crystal  symmetry  theory  result
MgPb4S3Se2  Cm  r2SCAN  ΔEf -0.83 eV atom⁻¹
Y-Pt-Sn compound YPt₂Sn₂  I4/mmm  AM05  DOS within ~0.2 eV of EF 0.517 states/eV per atom